compound	space group	functional	bulk modulus [GPa]
F6 Os1 Rb1	R-3m, No. 166	DFT-PBEsol	14
F3 O4 Sb1 Sn3	R3, No. 146	DFT-PBEsol	17
Cu1 Pt1 S2	Pmna, No. 53	PET-OMAD-S (machine-learned potential)	95
Ag1 Mo2 Pt1	Pmm2, No. 25	DFT-PBEsol	250
Au2Te2Se	C2/m	DFT-PBEsol	90
ZrCuIn	P63mc	HSEsol	116
Li2 O2 Sr1	I4₁/amd, No. 141	DFT-PBEsol	71
S1 Se1 Si1	I2₁2₁2₁, No. 24	PET-OMAD-S (machine-learned potential)	25
YIr2Sn	I4/mmm	DFT-PBEsol	177
AgPt	P4/nmm	PET-OMAD-S (machine-learned potential)	169
Hg2 Se3 Te1 Zn2	P3m1, No. 156	SevenNet-l3i5 (machine-learned potential)	44
WPt4	I4/m	DFT-PBEsol	308